When Mg$_6$TiO$_8$ (magnesium titanium oxide) (Fm-3m) is calculated with HSE06, the formation energy is -2.87 eV per atom.
We ran AFQMC on cohesion (against r2SCAN) on lacroixite (NaAl(PO$_4$)F) and found that its correction by AFQMC to the cohesive energy is -0.01 eV per atom.
We ran r2SCAN+rVV10 on LiPbCl$_3$ (lithium lead chloride) (R3c) and found that its bulk modulus is 23 GPa.
We ran HSE06 on La1 Sb3 Te6 (P2$_1$/m) and found that its calculated least direct gap is 0.89 eV.
When Mn$_3$SnC (manganese tin carbide) (Pm-3m) is calculated with r²SCAN, the shear modulus is 62 GPa and the Young's modulus is 153 GPa.
When NiGeO2 (P21) is calculated with r2SCAN+U, the largest atomic moment is 1.54 μB, the magnetisation is 0.00 T and the lead of parallel spins over the best other order is -33 meV per magnetic atom.
We ran r²SCAN on B6 Hf1 Mg7 O18 (R-3) and found that its formation energy is -2.90 eV per atom.
We ran r²SCAN on Fe$_{13}$Ge$_2$ (iron germanide) (P-1) and found that its formation energy is -0.04 eV per atom.
We ran r²SCAN on Zr2ReIn (P4/mmm) and found that its net magnetic moment is 0.00 μB per atom.
When the (111) facet of LaYO$_3$ (lanthanum yttrium oxide) (Ibca) is calculated with r²SCAN, the surface energy is 0.84 J/m².
We ran HSE06 on MgF2 (Pbcn) and found that its calculated band gap is 9.66 eV. In experiments on MgF2 (P42/mnm), the optical gap is 11.8 eV (single crystal, approximate one-photon absorption edge).
When the (1-10) facet of intermetallic MnGa$_2$ (P-1) is calculated with r²SCAN, the surface energy is 0.87 J/m².